Relaxed structures from a DFT study of N on O's site next to O on N's site in Si2N2O (Cmc21)

They can include metastable forms, forms that only their symmetry keeps from distorting, and reference structures, such as a clean host or a free molecule. Many lattices were held, and may come from another functional. Learned potentials proposed many of the starting structures, and made any amorphous part.

A supercell with the defect (64 N, 32 O and 64 Si atoms, charge +1, net moment 1 μB), relaxed in HSE06:
160
Lattice="4.4423 8.2515 -9.7118 -4.4423 -8.2515 -9.7118 -13.327 -2.7505 0" pbc="T T T"
N -1.948 -0.689 -18.667
Si -11.758 -3.579 -17
Si -10.458 -0.83 -16.997
Si -7.312 -0.835 -16.993
Si -1.575 -0.828 -16.994
O -8.885 -1.151 -16.759
O -13.328 -3.896 -16.75
N -11.373 -2.077 -16.236
N -6.385 -2.072 -16.242
N -2.494 -2.072 -16.241
N -6.939 0.68 -16.248
N -1.948 0.683 -16.239
Si -10.444 -4.669 -14.58
Si -7.303 -4.671 -14.567
Si -11.748 -1.914 -14.574
Si -6.008 -1.92 -14.572
Si -2.866 -1.924 -14.57
Si -10.455 0.829 -14.57
Si -7.31 0.828 -14.571
Si -1.572 0.829 -14.568
O -8.881 -4.354 -14.313
O -4.437 -1.6 -14.326
O -8.883 1.144 -14.329
O 0.007 1.127 -14.311
N -10.851 -6.16 -13.791
N -11.361 -3.433 -13.799
N -6.382 -3.428 -13.814
N -2.485 -3.427 -13.813
N -10.825 -0.684 -13.81
N -6.933 -0.679 -13.817
N -1.939 -0.682 -13.811
N -6.389 2.071 -13.819
N -2.488 2.075 -13.814
Si -10.459 -6.379 -12.159
Si -11.804 -3.528 -12.168
Si -7.29 -6.306 -12.133
Si -5.988 -3.563 -12.148
Si -2.853 -3.576 -12.143
Si -10.436 -0.827 -12.144
Si -7.299 -0.825 -12.144
Si -1.587 -0.828 -12.139
Si -6.014 1.924 -12.145
Si -2.87 1.926 -12.144
Si -1.574 4.671 -12.141
Si 1.571 4.665 -12.141
O -8.898 -6.507 -11.854
O -13.325 -3.927 -11.88
O -4.422 -3.884 -11.904
O -8.872 -1.161 -11.897
O -4.441 1.602 -11.905
O -0.002 4.348 -11.901
N -15.272 -7.575 -11.385
N -11.386 -7.563 -11.379
O -10.918 -4.838 -11.367
N -6.873 -4.819 -11.382
N -11.345 -2.099 -11.373
N -6.374 -2.062 -11.386
N -2.48 -2.074 -11.378
N -10.84 0.663 -11.382
N -6.936 0.683 -11.388
N -1.945 0.68 -11.388
N -6.394 3.43 -11.388
N -2.496 3.431 -11.384
N 1.951 6.169 -11.384
Si -16.195 -10.18 -9.718
Si -11.781 -7.456 -9.704
Si -14.919 -7.43 -9.711
Si -6.013 -7.443 -9.718
Si -7.232 -4.671 -9.712
Si -11.77 -1.899 -9.709
Si -5.996 -1.901 -9.716
Si -2.859 -1.92 -9.709
Si -10.456 0.826 -9.711
Si -7.311 0.832 -9.716
Si -1.584 0.833 -9.713
Si -6.017 3.58 -9.717
Si -2.874 3.578 -9.713
Si -1.568 6.318 -9.711
Si 1.574 6.32 -9.712
Si -10.515 -4.672 -9.642
O -13.34 -7.111 -9.475
O -4.444 -7.114 -9.494
O -4.426 -1.575 -9.475
O -8.885 1.145 -9.476
O -0.008 1.181 -9.5
O -4.445 3.903 -9.474
O 0.001 6.648 -9.473
N -8.888 -4.436 -9.397
N -15.284 -8.935 -8.954
N -11.381 -8.943 -8.957
N -10.872 -6.189 -8.969
N -6.908 -6.183 -8.955
N -11.443 -3.429 -8.968
N -6.361 -3.409 -8.953
N -2.501 -3.431 -8.954
N -10.825 -0.688 -8.956
N -6.931 -0.673 -8.955
N -1.931 -0.679 -8.956
N -6.392 2.074 -8.957
N -2.506 2.069 -8.955
N -6.938 4.819 -8.956
N -1.946 4.815 -8.956
N 1.945 4.813 -8.956
Si -10.457 -6.332 -7.283
Si -7.31 -6.323 -7.285
Si -11.773 -3.576 -7.265
Si -6.012 -3.571 -7.273
Si -2.872 -3.581 -7.281
Si -10.453 -0.827 -7.28
Si -7.308 -0.824 -7.284
Si -1.583 -0.827 -7.279
Si -6.016 1.924 -7.289
Si -2.874 1.924 -7.282
Si -1.571 4.669 -7.284
Si 1.572 4.672 -7.283
O -8.886 -6.661 -7.074
O -13.338 -3.901 -7.026
O -4.443 -3.903 -7.033
O -8.881 -1.147 -7.045
O -4.447 1.608 -7.034
O 0.001 4.348 -7.04
N -15.276 -7.576 -6.528
N -10.836 -4.822 -6.539
N -6.938 -4.817 -6.529
N -11.382 -2.07 -6.532
N -6.387 -2.063 -6.523
N -2.501 -2.072 -6.528
N -10.829 0.679 -6.529
N -6.936 0.686 -6.523
N -1.955 0.681 -6.526
N -6.394 3.43 -6.525
N -2.496 3.431 -6.526
Si -10.46 -4.672 -4.86
Si -7.313 -4.669 -4.858
Si -11.759 -1.92 -4.855
Si -6.011 -1.92 -4.853
Si -2.87 -1.927 -4.855
Si -10.46 0.827 -4.857
Si -7.322 0.828 -4.859
Si -1.577 0.824 -4.855
O -8.887 -4.354 -4.623
O -4.441 -1.602 -4.605
O -8.886 1.151 -4.607
O -0.005 1.154 -4.618
N -11.386 -3.432 -4.107
N -6.397 -3.424 -4.099
N -2.494 -3.436 -4.1
N -10.831 -0.681 -4.103
N -6.924 -0.666 -4.094
N -1.949 -0.684 -4.102
N -2.507 2.066 -4.097
Si -11.757 -3.58 -2.433
Si -10.46 -0.83 -2.431
Si -7.315 -0.839 -2.433
Si -1.58 -0.836 -2.431
O -13.332 -3.883 -2.184
O -8.883 -1.14 -2.187
N -11.372 -2.075 -1.676
N -6.386 -2.066 -1.673
N -1.985 0.666 -1.67
